Relaxed structures from a DFT study of these cases:
- an O vacancy with added F near the interface of orthorhombic HfO2(100) on amorphous SiO2
- an O vacancy near the interface of orthorhombic HfO2(100) on amorphous SiO2

They can include metastable forms and reference structures, such as a clean host or a free molecule. Learned potentials proposed many of the starting structures, and made any amorphous part.

A periodic cell (FHf50O173Si37, charge +1), relaxed in r2SCAN:
261
Lattice="11.2608 0 0 0.0512 11.2991 0 0 0 25.829" pbc="T T T"
O 11.146 10.244 0.03
O 6.698 1.094 0.129
O 2.857 6.029 0.148
O 4.921 7.666 0.217
O 9.264 1.913 0.294
O 0.328 6.771 0.315
O 7.227 8.857 0.278
O 4.849 4.151 0.419
O 2.435 10.93 0.38
Hf 2.402 1.85 0.935
Hf 9.069 4.12 0.937
Hf 1.081 4.963 0.929
Hf 3.536 9.306 1.069
Hf 11.245 8.588 1.171
Hf 6.799 10.707 1.24
Hf 5.876 2.799 1.339
Hf 4.607 5.891 1.265
Hf 10.422 0.623 1.425
Hf 8.192 7.389 1.395
O 8.75 10.71 1.748
O 4.223 1.601 1.78
O 10.862 3.696 1.833
O 6.544 6.192 1.867
O 1.845 8.429 1.885
O 0.945 1.101 2.446
O 7.67 3.329 2.407
O 2.019 3.404 2.429
O 5.321 10.063 2.393
O 9.892 7.91 2.544
O 8.855 5.596 2.572
O 4.147 7.894 2.643
O 6.468 1.025 2.713
O 3.224 5.577 2.653
O 10.997 10.199 2.667
O 0.722 6.115 2.946
O 5.294 3.983 3.04
O 7.482 8.62 3.006
O 3.017 10.682 3.02
O 9.766 1.627 3.114
Hf 4.596 0.521 3.586
Hf 0.265 2.851 3.595
Hf 7.027 5.104 3.626
Hf 2.41 7.305 3.595
Hf 9.234 9.669 3.693
Hf 5.63 8.565 3.947
Hf 7.921 1.817 3.997
Hf 3.422 4.066 3.998
Hf 10.265 6.288 4
Hf 1.261 10.847 3.963
O 3.479 1.965 4.458
O 10.296 4.226 4.512
O 5.798 6.5 4.479
O 1.247 8.755 4.5
O 8.061 11.061 4.521
O 0.506 1.295 5.015
O 7.272 3.564 5.044
O 9.528 8.085 5.041
O 5.042 10.324 5.009
O 2.736 5.813 5.104
O 1.665 3.549 5.208
O 8.426 5.817 5.203
O 3.925 8.059 5.248
O 10.667 10.348 5.243
O 6.141 1.303 5.296
O 4.652 4.252 5.726
O 0.162 6.516 5.732
O 6.91 8.796 5.691
O 2.449 11.05 5.723
O 9.119 2.026 5.757
Hf 2.296 1.804 6.249
Hf 0.069 8.611 6.24
Hf 9.07 4.081 6.263
Hf 4.553 6.328 6.253
Hf 6.818 10.861 6.256
Hf 10.322 0.633 6.579
Hf 5.849 2.873 6.628
Hf 1.36 5.124 6.635
Hf 8.08 7.411 6.57
Hf 3.638 9.649 6.591
O 6.39 6.217 7.122
O 1.908 8.516 7.126
O 4.105 1.76 7.195
O 10.891 3.965 7.162
O 8.634 10.791 7.155
O 0.826 1.142 7.583
O 9.855 7.948 7.624
O 5.387 10.211 7.633
O 7.617 3.438 7.699
O 3.148 5.642 7.668
O 8.754 5.671 7.826
O 11.002 10.183 7.803
O 6.5 1.159 7.933
O 1.987 3.377 7.896
O 4.258 7.953 7.861
O 7.489 8.528 8.347
O 9.735 1.742 8.419
O 5.27 3.934 8.426
O 0.766 6.249 8.357
O 3.059 10.778 8.374
Hf 2.486 7.429 8.84
Hf 9.183 9.723 8.85
Hf 4.716 0.637 8.927
Hf 0.181 2.861 8.894
Hf 6.931 5.215 8.889
Hf 1.213 10.816 9.136
Hf 10.155 6.44 9.151
Hf 7.892 1.923 9.306
Hf 3.458 3.984 9.276
Hf 5.675 8.663 9.284
O 5.656 6.563 9.714
O 1.213 8.759 9.661
O 10.376 4.372 9.86
O 8.218 11.221 9.94
O 3.508 1.929 9.993
O 0.624 1.243 10.114
O 2.735 5.791 10.188
O 9.54 8.162 10.217
O 5.129 10.427 10.222
O 10.645 10.383 10.333
O 7.29 3.713 10.383
O 8.394 5.952 10.382
O 1.625 3.505 10.538
O 6.157 1.456 10.576
O 3.845 8.147 10.577
O 11.262 6.596 11.008
O 6.938 8.902 10.979
O 9.129 2.227 11.127
O 4.597 4.274 11.058
O 2.24 10.84 11.144
Hf 4.43 6.351 11.448
Hf 0.088 8.695 11.415
Hf 2.146 1.577 11.543
Hf 9.041 4.268 11.477
Hf 1.237 5.203 11.536
Hf 6.684 10.92 11.634
Hf 9.925 0.438 11.662
Hf 8.178 7.529 11.836
Hf 5.949 3.027 12.048
O 6.352 6.268 12.156
O 1.735 8.272 12.336
Hf 3.29 9.47 12.295
O 10.904 4.081 12.486
F 0.3 1.446 12.567
O 8.418 11.038 12.552
O 2.69 5.889 12.783
O 9.837 8.192 12.856
O 10.931 10.339 12.925
O 3.446 1.03 12.98
O 8.792 5.777 12.972
O 5.131 10.33 13.044
O 6.07 1.234 13.072
O 7.537 3.74 13.19
O 4.563 7.555 13.237
O 1.949 3.349 13.297
O 4.642 3.403 13.533
Si 6.079 7.099 13.597
O 7.239 8.177 13.555
Si 4.775 0.492 13.757
Si 0.431 3.826 13.872
Si 10.261 9.3 13.994
Si 7.859 5.081 14.136
O 2.726 9.808 14.199
O 0.753 5.363 14.346
Si 3.296 3.485 14.352
Si 2.282 6.028 14.398
O 6.509 5.887 14.627
O 11.033 2.74 14.789
O 0.262 8.722 14.806
O 3.197 4.916 15.106
O 9.119 9.614 15.089
O 2.389 7.381 15.205
Si 1.829 8.914 15.181
O 4.766 0.656 15.384
O 8.789 4.944 15.45
O 2.903 2.373 15.459
O 0.387 0.33 15.906
Si 11.065 1.815 16.122
Si 4.122 1.807 16.366
O 9.468 7.362 16.415
O 9.512 1.635 16.516
O 5.086 3.119 16.525
Si 9.144 8.954 16.588
Si 9.409 5.777 16.72
O 1.749 9.531 16.695
O 10.82 5.056 17.076
Si 0.524 10.509 17.11
O 0.61 2.68 17.227
O 7.512 3.091 17.313
O 10.372 9.715 17.346
O 7.721 9.146 17.382
Si 8.719 2.172 17.814
Si 6.045 3.565 17.751
O 3.673 1.383 17.867
Si 11.104 3.815 18.1
O 8.603 5.554 18.08
O 6.071 5.139 18.156
O 0.752 0.079 18.451
O 8.129 0.91 18.61
O 9.765 3.077 18.672
Si 7.043 8.905 18.864
O 5.577 2.711 19.038
Si 7.319 5.802 18.996
O 5.434 9.046 19.159
Si 4.252 1.837 19.339
O 0.745 4.291 19.323
O 7.297 7.374 19.263
O 1.296 6.879 19.654
O 7.771 9.932 19.876
Si 0.335 10.94 19.939
Si 8.433 0.073 19.954
O 0.601 9.364 19.956
O 4.694 0.522 20.137
O 10.047 11.2 20.163
O 3.302 2.669 20.375
O 7.487 5.071 20.421
Si 1.192 5.422 20.355
O 3.088 8.708 20.43
Si 1.548 8.222 20.53
Si 4.694 8.773 20.599
O 2.657 5.115 20.931
O 1.053 0.453 21.085
O 7.921 0.934 21.193
O 5.104 4.359 21.174
O 5.213 7.417 21.323
Si 3.593 3.913 21.413
O 0.186 5.509 21.627
Si 4.697 0.166 21.722
Si 6.596 4.627 21.692
O 5.095 9.899 21.7
O 1.009 7.955 22.042
O 7.233 3.277 22.28
O 3.277 0.41 22.392
Si 7.231 1.68 22.408
Si 1.707 0.666 22.531
O 5.739 1.08 22.552
O 6.495 5.767 22.842
Si 0.428 6.625 22.785
Si 5.466 7.02 22.875
O 3.412 3.681 23.015
O 1.42 2.149 23.119
O 4.076 6.706 23.626
O 10.331 6.757 23.646
O 1.211 10.9 23.637
O 6.177 8.22 23.729
O 8.101 1.393 23.752
O 1.596 6.234 23.818
Si 2.535 2.857 24.103
Si 2.803 6.969 24.625
O 3.328 1.748 24.951
O 2.63 8.495 25.138
Si 7.903 1.928 25.238
Si 10.132 6.437 25.235
Si 5.862 8.693 25.22
Si 1.133 11.082 25.222
O 1.879 3.586 25.462
O 10.629 4.785 25.489
O 7.411 3.429 25.596
O 5.189 10.119 25.602
O 0.582 1.252 25.75
O 8.589 5.893 25.797
O 9.633 7.987 25.825

A periodic cell (FHf50O173Si37, charge +1), relaxed in r2SCAN:
261
Lattice="11.2608 0 0 0.0512 11.2991 0 0 0 25.829" pbc="T T T"
O 9.634 7.981 0.026
O 11.147 10.229 0.047
O 6.685 1.086 0.128
O 2.875 6.019 0.14
O 4.941 7.638 0.232
O 9.251 1.887 0.26
O 0.339 6.772 0.326
O 7.234 8.85 0.292
O 4.85 4.144 0.414
O 2.435 10.918 0.39
Hf 2.393 1.841 0.947
Hf 9.06 4.114 0.935
Hf 1.089 4.958 0.933
Hf 3.543 9.297 1.08
Hf 11.234 8.581 1.203
Hf 6.788 10.702 1.249
Hf 5.866 2.788 1.341
Hf 4.604 5.869 1.289
Hf 10.404 0.616 1.43
Hf 8.184 7.38 1.417
O 4.21 1.599 1.796
O 10.854 3.688 1.827
O 8.736 10.704 1.759
O 6.54 6.183 1.88
O 1.846 8.424 1.882
O 7.653 3.323 2.404
O 2.004 3.394 2.428
O 5.309 10.055 2.403
O 0.928 1.093 2.455
O 3.183 5.57 2.647
O 8.846 5.585 2.58
O 9.876 7.905 2.57
O 6.452 1.018 2.717
O 4.137 7.883 2.665
O 10.98 10.195 2.682
O 5.269 4 3.03
O 0.7 6.118 2.957
O 7.466 8.608 3.026
O 3.004 10.679 3.038
O 9.745 1.625 3.111
Hf 4.584 0.513 3.604
Hf 0.243 2.845 3.6
Hf 7.014 5.099 3.636
Hf 2.391 7.301 3.605
Hf 9.216 9.662 3.716
Hf 7.902 1.808 4.007
Hf 3.4 4.062 4.002
Hf 10.246 6.282 4.019
Hf 5.615 8.557 3.974
Hf 1.246 10.841 3.979
O 3.46 1.962 4.467
O 10.268 4.217 4.516
O 5.778 6.488 4.495
O 1.232 8.748 4.51
O 8.037 11.054 4.533
O 0.484 1.29 5.027
O 7.245 3.555 5.046
O 5.018 10.316 5.029
O 2.72 5.81 5.112
O 9.506 8.079 5.064
O 1.641 3.548 5.2
O 8.4 5.812 5.219
O 6.116 1.297 5.298
O 3.917 8.051 5.288
O 10.652 10.338 5.253
O 4.625 4.248 5.732
O 0.143 6.509 5.743
O 6.889 8.788 5.715
O 2.423 11.038 5.745
O 9.095 2.018 5.759
Hf 2.276 1.802 6.255
Hf 9.037 4.076 6.275
Hf 4.529 6.318 6.272
Hf 0.055 8.603 6.263
Hf 6.78 10.853 6.277
Hf 10.289 0.618 6.588
Hf 5.816 2.863 6.639
Hf 1.345 5.119 6.639
Hf 8.063 7.406 6.598
Hf 3.601 9.635 6.636
O 1.887 8.482 7.147
O 4.082 1.742 7.197
O 10.867 3.969 7.161
O 6.358 6.226 7.15
O 8.608 10.767 7.153
O 0.799 1.143 7.604
O 9.839 7.935 7.645
O 7.58 3.433 7.703
O 3.126 5.637 7.693
O 5.357 10.199 7.667
O 8.736 5.662 7.842
O 10.976 10.177 7.816
O 6.456 1.154 7.932
O 1.979 3.371 7.869
O 4.215 7.948 7.942
O 9.696 1.732 8.401
O 5.234 3.943 8.434
O 0.751 6.231 8.369
O 7.456 8.501 8.386
O 3.018 10.784 8.395
Hf 0.164 2.852 8.862
Hf 6.888 5.226 8.906
Hf 2.451 7.384 8.902
Hf 9.147 9.706 8.864
Hf 4.671 0.639 8.952
Hf 10.15 6.428 9.18
Hf 1.17 10.839 9.164
Hf 7.856 1.9 9.296
Hf 3.428 4.012 9.302
Hf 5.636 8.65 9.348
O 1.212 8.762 9.67
O 5.638 6.557 9.801
O 10.343 4.352 9.866
O 8.123 11.19 9.888
O 3.455 1.952 9.992
O 0.524 1.265 10.162
O 9.535 8.135 10.232
O 2.721 5.777 10.27
O 5.066 10.431 10.269
O 10.601 10.361 10.341
O 1.531 3.517 10.444
O 7.248 3.707 10.385
O 8.358 5.957 10.371
O 6.115 1.464 10.585
O 3.884 8.156 10.736
O 6.915 8.899 11.027
O 9.107 2.21 11.084
O 4.573 4.254 11.095
O 0.044 6.547 11.054
O 2.135 10.897 11.112
Hf 9.012 4.243 11.396
Hf 0.101 8.659 11.417
Hf 2.094 1.679 11.57
Hf 4.399 6.332 11.581
Hf 6.691 10.932 11.636
Hf 9.992 0.467 11.666
Hf 1.196 5.045 11.679
Hf 8.158 7.534 11.843
Hf 5.933 3.024 12.072
O 6.375 6.131 12.257
Hf 3.248 9.657 12.252
O 1.749 8.399 12.363
O 8.442 11.064 12.511
F 0.262 1.504 12.632
O 10.721 4.168 12.689
O 2.572 6.001 12.81
O 3.457 0.876 12.889
O 2.16 3.377 12.928
O 8.818 5.792 12.894
O 9.837 8.202 12.866
O 10.958 10.359 12.918
O 6.06 1.214 13.078
O 5.18 10.267 13.07
O 7.648 3.656 13.204
O 4.607 7.249 13.513
O 4.708 3.418 13.601
O 7.256 8.077 13.613
Si 6.159 6.937 13.721
Si 4.777 0.436 13.751
Si 7.987 5.014 14.035
Si 10.291 9.325 13.973
Si 3.215 3.485 14.189
O 2.767 9.852 14.221
Si 10.874 4.383 14.291
O 0.619 5.628 14.416
Si 2.233 6.099 14.428
O 6.792 5.785 14.787
O 0.283 8.775 14.819
O 11.228 2.962 14.887
O 3.038 4.867 15.046
O 9.129 9.651 15.049
O 9.363 4.904 15.144
Si 1.86 8.965 15.191
O 2.847 2.352 15.309
O 2.396 7.425 15.279
O 4.724 0.641 15.369
O 0.414 0.426 15.908
Si 11.153 1.929 16.133
Si 4.031 1.824 16.277
O 9.553 7.396 16.362
O 9.571 1.793 16.464
O 5.025 3.107 16.473
Si 9.17 9.006 16.54
Si 9.563 5.84 16.691
O 1.757 9.61 16.699
Si 0.531 10.585 17.098
O 10.91 5.122 17.186
O 0.654 2.709 17.332
O 7.471 3.036 17.275
O 7.736 9.141 17.308
O 10.375 9.775 17.312
Si 5.988 3.501 17.699
O 8.454 5.479 17.747
O 3.557 1.432 17.793
Si 8.74 2.202 17.785
O 5.996 5.08 18.104
Si 11.135 3.824 18.195
O 0.707 0.139 18.458
O 8.264 0.888 18.57
O 9.728 3.159 18.671
Si 7.285 5.757 18.841
Si 7.069 8.879 18.792
O 5.54 2.628 18.98
O 7.354 7.328 19.108
O 5.471 9.003 19.125
Si 4.165 1.82 19.271
O 0.745 4.281 19.433
O 1.35 6.872 19.68
O 7.811 9.898 19.796
Si 8.478 0.036 19.928
O 0.69 9.37 19.886
Si 0.361 10.934 19.945
O 4.534 0.471 20.054
O 10.071 11.121 20.232
O 7.512 5.053 20.273
O 3.292 2.687 20.351
Si 1.233 5.436 20.422
Si 1.598 8.234 20.531
O 3.143 8.706 20.457
Si 4.751 8.778 20.586
O 2.696 5.123 20.988
O 1.079 0.442 21.093
O 7.909 0.885 21.149
O 5.144 4.334 21.13
O 5.274 7.431 21.316
Si 3.634 3.897 21.413
Si 4.676 0.177 21.649
Si 6.652 4.628 21.589
O 5.188 9.936 21.641
O 0.204 5.551 21.665
O 1.011 8.006 22.033
O 7.328 3.287 22.156
Si 7.227 1.696 22.332
O 3.29 0.337 22.41
O 5.696 1.186 22.396
Si 1.726 0.643 22.547
O 6.569 5.762 22.748
Si 0.447 6.682 22.808
Si 5.52 7 22.863
O 3.471 3.644 23.014
O 1.462 2.137 23.117
O 4.134 6.666 23.619
O 8.025 1.397 23.717
O 10.354 6.799 23.671
O 6.211 8.192 23.743
O 1.204 10.892 23.651
O 1.636 6.279 23.805
Si 2.571 2.846 24.11
Si 2.861 6.964 24.623
O 3.346 1.736 24.97
O 2.695 8.492 25.127
Si 7.88 1.919 25.217
Si 5.873 8.669 25.233
Si 1.13 11.07 25.238
Si 10.14 6.441 25.254
O 1.891 3.582 25.455
O 10.632 4.789 25.49
O 7.404 3.423 25.588
O 5.196 10.096 25.606
O 0.579 1.243 25.757
O 8.591 5.891 25.803

A periodic cell (FHf50O173Si37, charge +1), relaxed in r2SCAN:
261
Lattice="11.2608 0 0 0.0512 11.2991 0 0 0 25.829" pbc="T T T"
O 9.63 7.978 0.004
O 11.145 10.233 0.032
O 6.692 1.08 0.143
O 2.856 6.016 0.169
O 4.922 7.644 0.211
O 9.257 1.908 0.311
O 0.322 6.759 0.329
O 7.224 8.841 0.269
O 4.835 4.131 0.437
O 2.433 10.915 0.388
Hf 2.4 1.839 0.94
Hf 9.065 4.112 0.95
Hf 1.074 4.95 0.94
Hf 3.532 9.284 1.064
Hf 11.241 8.579 1.176
Hf 6.794 10.687 1.245
Hf 4.606 5.877 1.277
Hf 10.417 0.612 1.433
Hf 5.87 2.785 1.358
Hf 8.187 7.378 1.398
O 4.216 1.584 1.788
O 10.857 3.682 1.846
O 8.747 10.698 1.75
O 6.545 6.173 1.873
O 1.841 8.415 1.889
O 7.67 3.313 2.425
O 2.015 3.392 2.438
O 5.311 10.05 2.393
O 0.942 1.088 2.459
O 9.888 7.897 2.549
O 8.854 5.581 2.574
O 4.147 7.876 2.634
O 6.463 1.008 2.725
O 3.23 5.563 2.672
O 10.993 10.186 2.67
O 0.722 6.096 2.952
O 7.475 8.616 3
O 3.01 10.665 3.036
O 9.765 1.608 3.129
O 5.292 3.961 3.056
Hf 4.587 0.505 3.593
Hf 0.262 2.834 3.605
Hf 7.025 5.087 3.634
Hf 2.411 7.291 3.597
Hf 9.234 9.655 3.696
Hf 5.623 8.552 3.944
Hf 7.916 1.802 4.01
Hf 3.415 4.047 4.01
Hf 10.263 6.272 4.002
Hf 1.253 10.834 3.972
O 3.468 1.945 4.47
O 10.293 4.208 4.523
O 5.79 6.486 4.477
O 1.236 8.739 4.497
O 8.056 11.042 4.527
O 0.499 1.284 5.041
O 9.524 8.069 5.041
O 5.036 10.308 5.013
O 7.267 3.549 5.058
O 2.726 5.798 5.118
O 1.663 3.528 5.223
O 8.424 5.798 5.195
O 3.912 8.045 5.231
O 10.658 10.337 5.248
O 6.141 1.285 5.307
O 4.644 4.236 5.73
O 0.151 6.493 5.736
O 6.906 8.779 5.685
O 2.43 11.032 5.735
O 9.112 2.005 5.774
Hf 4.546 6.317 6.249
Hf 0.07 8.592 6.239
Hf 2.287 1.785 6.268
Hf 9.069 4.063 6.269
Hf 6.821 10.84 6.252
Hf 10.324 0.621 6.6
Hf 5.835 2.862 6.635
Hf 1.348 5.105 6.645
Hf 8.078 7.388 6.562
Hf 3.624 9.627 6.588
O 6.389 6.192 7.102
O 1.907 8.484 7.116
O 4.109 1.719 7.182
O 10.889 3.932 7.176
O 8.634 10.778 7.168
O 0.825 1.128 7.633
O 9.855 7.924 7.624
O 5.383 10.191 7.632
O 7.609 3.411 7.709
O 3.145 5.62 7.686
O 8.746 5.651 7.809
O 4.258 7.928 7.832
O 11.011 10.159 7.793
O 6.511 1.127 7.945
O 1.98 3.361 7.925
O 7.491 8.513 8.328
O 5.243 3.921 8.418
O 0.758 6.223 8.354
O 3.051 10.757 8.371
O 9.735 1.716 8.455
Hf 2.489 7.403 8.85
Hf 9.201 9.672 8.827
Hf 4.728 0.608 8.902
Hf 0.172 2.86 8.94
Hf 6.917 5.192 8.874
Hf 10.156 6.388 9.154
Hf 1.207 10.801 9.153
Hf 7.88 1.922 9.317
Hf 3.42 4.046 9.294
Hf 5.67 8.645 9.261
O 1.213 8.737 9.648
O 5.655 6.549 9.67
O 10.269 4.318 9.826
O 3.526 1.93 9.956
O 8.273 11.207 9.99
O 0.597 1.228 10.203
O 2.711 5.811 10.23
O 9.545 8.124 10.208
O 5.112 10.408 10.221
O 10.655 10.317 10.308
O 7.258 3.69 10.385
O 8.358 5.945 10.367
O 3.854 8.147 10.518
O 6.141 1.429 10.583
O 1.612 3.525 10.607
O 6.935 8.895 10.948
O 4.61 4.262 11.038
O 11.243 6.544 11.004
O 2.271 10.826 11.11
O 9.074 2.186 11.177
Hf 2.256 1.572 11.437
Hf 4.442 6.361 11.419
Hf 0.108 8.63 11.405
Hf 8.975 4.264 11.469
Hf 9.772 0.337 11.579
Hf 6.634 10.897 11.639
Hf 1.232 5.254 11.778
Hf 8.189 7.534 11.821
Hf 5.892 3.028 12.08
O 6.354 6.31 12.142
O 1.783 8.195 12.288
Hf 3.327 9.438 12.274
O 10.81 3.931 12.444
O 8.358 10.95 12.586
F 0.228 1.521 12.73
O 2.975 5.784 12.793
O 9.845 8.212 12.844
O 3.464 1.021 12.944
O 10.92 10.378 12.888
O 8.771 5.782 12.956
O 6.068 1.243 13.095
O 4.592 7.692 13.147
O 5.136 10.339 13.053
O 1.905 3.212 13.244
O 7.463 3.778 13.19
Si 0.297 3.012 13.489
O 7.262 8.223 13.532
O 4.551 3.409 13.567
Si 6.076 7.176 13.56
Si 4.771 0.498 13.766
O 0.776 5.698 13.756
Si 10.284 9.322 13.976
Si 7.81 5.123 14.123
O 2.717 9.832 14.143
Si 2.248 6.064 14.289
Si 3.187 3.468 14.38
O 6.467 5.959 14.602
O 0.3 8.741 14.759
O 10.977 2.681 14.888
O 2.888 4.848 15.149
O 2.485 7.394 15.139
Si 1.87 8.898 15.135
O 9.165 9.631 15.101
O 4.753 0.652 15.389
O 8.713 4.954 15.444
O 2.841 2.306 15.454
O 0.386 0.29 15.955
Si 11.022 1.745 16.223
Si 4.084 1.8 16.361
O 9.484 7.35 16.375
O 5.011 3.144 16.501
O 9.47 1.542 16.608
Si 9.181 8.938 16.587
Si 9.392 5.768 16.687
O 1.808 9.488 16.659
O 10.789 5.015 17.031
Si 0.585 10.438 17.125
O 7.457 3.093 17.249
O 0.552 2.624 17.317
O 7.761 9.136 17.391
O 10.431 9.649 17.361
Si 6 3.594 17.705
Si 8.634 2.182 17.836
O 3.663 1.37 17.867
Si 11.04 3.814 18.109
O 6.057 5.169 18.105
O 8.596 5.58 18.061
O 0.935 11.262 18.474
O 7.966 0.984 18.672
O 9.676 3.111 18.672
Si 7.053 8.906 18.865
O 5.537 2.763 19.008
Si 7.303 5.808 18.968
O 5.44 9.06 19.154
Si 4.244 1.85 19.328
O 0.67 4.317 19.327
O 7.283 7.374 19.274
O 1.266 6.896 19.673
Si 8.407 0.094 19.943
O 7.786 9.933 19.876
Si 0.326 10.932 19.937
O 10.043 11.295 19.963
O 4.731 0.552 20.131
O 0.503 9.351 20.087
O 3.276 2.66 20.365
O 7.452 5.047 20.378
Si 1.157 5.431 20.358
O 3.058 8.745 20.388
Si 1.531 8.228 20.563
Si 4.668 8.785 20.579
O 2.625 5.102 20.914
O 0.982 0.465 21.109
O 5.074 4.349 21.17
O 7.98 0.875 21.265
O 5.16 7.423 21.314
Si 3.563 3.904 21.405
O 0.169 5.508 21.643
Si 4.69 0.178 21.711
Si 6.575 4.613 21.661
O 5.064 9.907 21.687
O 1.08 7.919 22.094
O 7.221 3.261 22.242
O 3.257 0.437 22.349
Si 7.235 1.668 22.418
Si 1.686 0.671 22.532
O 5.742 1.067 22.555
O 6.484 5.766 22.8
Si 0.441 6.601 22.812
Si 5.444 7.011 22.858
O 3.386 3.672 23.008
O 1.394 2.146 23.134
O 4.067 6.677 23.627
O 1.225 10.892 23.644
O 10.34 6.756 23.661
O 6.157 8.208 23.716
O 8.094 1.411 23.772
O 1.592 6.178 23.853
Si 2.52 2.85 24.107
Si 2.802 6.94 24.635
O 3.315 1.736 24.948
O 2.627 8.47 25.138
Si 10.129 6.427 25.246
Si 5.857 8.675 25.213
Si 1.133 11.071 25.229
Si 7.893 1.924 25.26
O 1.875 3.575 25.473
O 10.623 4.773 25.501
O 7.397 3.423 25.622
O 5.184 10.1 25.602
O 0.579 1.24 25.761
O 8.585 5.883 25.8
